Calculated properties

Crystal; Symmetry; Case; Functional; Remark; Result
NaLiCl2 (11-20) surface; R-3m, rhombohedral; 5.6 Å thick film; r²SCAN; -; ionization potential 6.49 eV
InGa4Sb5; R3m; (11-20) surface, 4.4 Å film; RPBE; -; ionization potential 4.60 eV
CdSnSb2; R3m, rhombohedral; -; GGA-PBE; doubtful: it includes the strain energy of another functional's geometry; energy of formation 0.01 eV per atom
KLiAgI3; Pmm2, orthorhombic; neutral Li-site vacancy, supercell size: 24 atoms, reference: pure elements; GGA-PBE; doubtful: it includes the strain energy of another functional's geometry; defect formation energy 2.79 eV